First-principles data

compound  symmetry  functional  remark  formation energy from the elements [eV per atom]
YScCS  R3m  PBEsol  -  -1.4
AlNiMoTa  F-43m, no. 216  PBEsol  -  -0.1
AgCd3Ca4  Im-3m, no. 229  LDA  doubtful: it includes the strain energy of another functional's geometry  -0.3
SnPbK2As2  P3m1, no. 156  r2SCAN  -  -0.5
Zr2N2O  I4/mmm, no. 139  GAM  doubtful: it includes the strain energy of another functional's geometry  -1.6
Li4Sr4AsP3  Pm  PBEsol  -  -1.0
Pt4V3Ta  Fmm2, no. 42  PBEsol  -  -0.6
Al4Cu15Ag  P4/mmm, no. 123  PBEsol  -  -0.1
Mo4W3Nb2  P-3m1, no. 164  PBEsol  -  -0.1
Y5CuTe4  I4/m  PET-OMat-S (machine-learned potential)  -  -1.1
LaNiAgSi2  P4/nmm  r2SCAN+rVV10  -  -0.7
Ni5Pt6P  Immm, no. 71  SevenNet-l3i5 (machine-learned potential)  -  -0.1
Sn2Cd4Se3S5  Pm, no. 6  PET-MAD-S 1.6 (machine-learned potential)  -  -0.6
SnAu2SrSe4  I222, no. 23  OFR2  doubtful: it includes the strain energy of another functional's geometry  -0.7
NiAgIn2  Imm2  mBEEF  doubtful: it includes the strain energy of another functional's geometry  -0.1
Ge2SbTe4  C2/m, no. 12  r2SCAN+SOC  doubtful: it includes the strain energy of another functional's geometry  0.0